Simulation summary

[PBEsol on HSE06 geometries] monoclinic hafnium dioxide, pair made of Sn at the Hf position and Y at the Hf position (Sn_Hf–Y_Hf), charge 0, spin 1/2, about C1 symmetry, nucleus: O with 3 Hf at 2.04 to 2.13 Å, 2.77 Å from the atom with the most spin: isotropic ¹⁷O HFCC = -2.05 MHz, uniaxial hyperfine constant b of the oxygen-17 nucleus (A∥ = a + 2b) = -5.77 MHz, ¹⁷O quadrupole coupling constant = 0.65 MHz, Voronoi atomic spin population ρ = 0.035 electrons
[r2SCAN+rVV10] O/Ag(100) (single adatom): d_min(adatom–Ag) at the saddle point of the lowest-energy hopping path = 2.03 angstrom, zTS − z_top(clean) for the lowest-barrier hop = 1.34 angstrom, Bader charge at the transition state for the most favourable hop = -0.90 e, unsigned Hirshfeld spin moment of the adatom in the transition state for the easiest hop = 0.00 μ_B